DFT results

According to r²SCAN on r²SCAN+rVV10 geometries, a Si atom (bonded to 2 F, and to O of the surface) of intact adsorbed SiF2 on amorphous SiO2 with 4.1 OH per nm² (coverage 0.69 per nm²) (remark: one small patch, and a learned potential made the glass; the surface is metastable, as it has a lower form; at best metastable, as a reacted form is lower) has a Bader charge of Si (ground state) of 1.73 e, a Bader charge of Si (with the core hole, counting its charge) of 2.17 e and an adsorbate's gain of Bader electrons with the core hole (which overstates the charge transfer) of 0.24. According to r²SCAN on r²SCAN+rVV10 geometries, a surface Si atom (bonded to H and 2 Si, and to N of the adsorbate; 0.1 Å above the adsorbate-free surface's top heavy atom) beside reacted Sn(NMe2)4 (split into C6H18N3Sn (on Si) and C2H6N (on Si)) on Si(100)-(2×1), with one H on each dimer atom (coverage 0.85 per nm²) (remark: other products may be lower) has a Bader charge of Si (ground state) of 1.46 e and a Bader charge of Si (with the core hole, counting its charge) of 0.36 e.